DFT results

Calculations on the gas-phase reaction MgCp2 + H2O → MgCp(OH) + CpH with transition-state theory on ωB97M(2)//PBE0-D3(BJ) (remark: not checked against measurements; the saddle lies below the separated products; the barrier from the reactants' complex may be much higher) yield a log10 of the rate per molecule in s⁻¹ at a co-reactant partial pressure of 100 Pa and 200 °C of 0.1, a log10 of the rate per molecule in s⁻¹ at a co-reactant partial pressure of 100 Pa and 300 °C of 0.7 and a log10 of the rate per molecule in s⁻¹ at a co-reactant partial pressure of 100 Pa and 400 °C of 1.1.
Calculations on the gas-phase reaction Ru(iPr-amd)3 + H2O → Ru(OH)(iPr-amd)2 + HiPr-amd (iPr-amd: N,N'-diisopropylacetamidinato) with transition-state theory on ωB97M-V//PBE0-D3(BJ) (remark: not checked against measurements; the saddle lies below the separated products; the barrier from the reactants' complex may be much higher) yield a log10 of the rate per molecule in s⁻¹ at a co-reactant partial pressure of 100 Pa and 200 °C of -5.4, a log10 of the rate per molecule in s⁻¹ at a co-reactant partial pressure of 100 Pa and 300 °C of -4.1 and a log10 of the rate per molecule in s⁻¹ at a co-reactant partial pressure of 100 Pa and 400 °C of -3.2.
With transition-state theory on r2SCAN-D4//PBE0-D3(BJ), we obtain for the gas-phase reaction Sb(NEt2)3 + H2O → Sb(NEt2)2(OH) + HNEt2 (remark: not checked against measurements; the barrier from the reactants' complex may be much higher) a log10 of the rate per molecule in s⁻¹ at a co-reactant partial pressure of 100 Pa and 200 °C of 1.0, a log10 of the rate per molecule in s⁻¹ at a co-reactant partial pressure of 100 Pa and 300 °C of 1.2 and a log10 of the rate per molecule in s⁻¹ at a co-reactant partial pressure of 100 Pa and 400 °C of 1.4.
Calculations on the gas-phase reaction Ru(EtCp)Et(CO)2 + SiH4 → Ru(EtCp)H(CO)2 + SiH3Et with transition-state theory on PBE0-D3(BJ) (remark: not checked against measurements; oxidative addition wasn't searched) yield a log10 of the rate per molecule in s⁻¹ at a co-reactant partial pressure of 100 Pa and 200 °C of -29.7, a log10 of the rate per molecule in s⁻¹ at a co-reactant partial pressure of 100 Pa and 300 °C of -24.1 and a log10 of the rate per molecule in s⁻¹ at a co-reactant partial pressure of 100 Pa and 400 °C of -20.1.
Calculations on the gas-phase reaction V(NMe2)4 + NH3 → V(NH2)(NMe2)3 + HNMe2 with transition-state theory on ωB97M-V//PBE0-D3(BJ) (remark: not checked against measurements; the barrier from the reactants' complex may be much higher) yield a log10 of the rate per molecule in s⁻¹ at a co-reactant partial pressure of 100 Pa and 200 °C of -6.4, a log10 of the rate per molecule in s⁻¹ at a co-reactant partial pressure of 100 Pa and 300 °C of -4.9 and a log10 of the rate per molecule in s⁻¹ at a co-reactant partial pressure of 100 Pa and 400 °C of -3.8.
Calculations on the gas-phase reaction Si(nPr)Cl3 + H2O → Si(nPr)Cl2(OH) + HCl with transition-state theory on r2SCAN-D4//PBE0-D3(BJ) (remark: not checked against measurements; the barrier from the reactants' complex may be much higher) yield a log10 of the rate per molecule in s⁻¹ at a co-reactant partial pressure of 100 Pa and 200 °C of -5.7, a log10 of the rate per molecule in s⁻¹ at a co-reactant partial pressure of 100 Pa and 300 °C of -4.4 and a log10 of the rate per molecule in s⁻¹ at a co-reactant partial pressure of 100 Pa and 400 °C of -3.4.
With transition-state theory on CCSD(T)//PBE0-D3(BJ), we obtain for the gas-phase reaction SiH3Cl + H2O → SiH3(OH) + HCl (remark: not checked against measurements; the barrier from the reactants' complex may be much higher) a log10 of the rate per molecule in s⁻¹ at a co-reactant partial pressure of 100 Pa and 200 °C of -7.1, a log10 of the rate per molecule in s⁻¹ at a co-reactant partial pressure of 100 Pa and 300 °C of -5.3 and a log10 of the rate per molecule in s⁻¹ at a co-reactant partial pressure of 100 Pa and 400 °C of -4.0.
With transition-state theory on ωB97M-V//PBE0-D3(BJ), we obtain for the gas-phase reaction MnCp2 + NH3 → MnCp(NH2) + CpH (remark: not checked against measurements; the saddle lies below the separated products; a ground state's spin is unsure; the barrier from the reactants' complex may be much higher) a log10 of the rate per molecule in s⁻¹ at a co-reactant partial pressure of 100 Pa and 200 °C of -6.6, a log10 of the rate per molecule in s⁻¹ at a co-reactant partial pressure of 100 Pa and 300 °C of -5.1 and a log10 of the rate per molecule in s⁻¹ at a co-reactant partial pressure of 100 Pa and 400 °C of -4.0.